formula  case  theory  remark  result
plasma-free ALD of Ru on Ru(10-15) with Ru(CH2=CHCH=CH2)(C6H5C2H5) dosed first and O3 second  doses: 10 Pa for 2 s then 100 Pa for 10 s, with 5 s purges, PhEt: ethylbenzene  a mean-field microkinetic model on r²SCAN+rVV10//rev-vdW-DF2 (worse than guessing on published processes)  this model missed its lab check; every site acts as a step edge in the model; the precursor already loosens a ligand as it lands; the model has no sink for the precursor's carbon, so any that stays limits growth; saturation is unsure, as dense layers rebuild the surface; no growth of Ru, with solid RuO2 favoured; that may be false, as this functional puts deposition too far uphill  net Ru atom uptake per ALD cycle at 100 °C 0.00 atoms/nm²
thermal ALD of RuSi using Ru(CO)5 followed by SiH3Cl on Ru/Si-terminated CsCl-type RuSi(110)  doses: 10 Pa for 2 s then 100 Pa for 10 s, with 5 s purges  a mean-field microkinetic model on r²SCAN+rVV10//rev-vdW-DF2 (worse than guessing on published processes)  this model missed its lab check; growth from the precursor alone may be false; the model has no sink for the precursor's carbon, so any that stays limits growth; saturation is unsure, as dense layers rebuild the surface; unlimited, CVD-like growth from an endless supply of gas, off the film's composition, with solid C favoured; not yet steady  net Ru atom uptake per ALD cycle at 100 °C 0.25 atoms/nm²; net Si atom uptake per ALD cycle at 100 °C 0.00 atoms/nm²